Calculated properties

[r²SCAN+rVV10] Na3Ca3AlSb4 in P6_3mc: Bader volume averaged over Na sites = 11.1 Å3, Bader volume averaged over Ca sites = 16.0 Å3, Bader volume averaged over Al sites = 9.4 Å3, Bader volume averaged over Sb sites = 58.3 Å3
[DFT-r2SCAN] Li4Y3BiS8 in R-3m: Bader volume averaged over Li sites = 4.0 Å3, Bader volume averaged over Y sites = 14.2 Å3, Bader volume averaged over Bi sites = 20.6 Å3, Bader volume averaged over S sites = 31.6 Å3
[r²SCAN+rVV10] Sn2Sb2Te5 in P-3m1: Bader volume averaged over Sn sites = 25.3 Å3, Bader volume averaged over Sb sites = 26.4 Å3, Bader volume averaged over Te sites = 37.5 Å3
[r²SCAN+U] Ce3HfO7 in Cmcm: Bader volume averaged over Ce sites = 16.8 Å3, Bader volume averaged over Hf sites = 10.2 Å3, Bader volume averaged over O sites = 14.3 Å3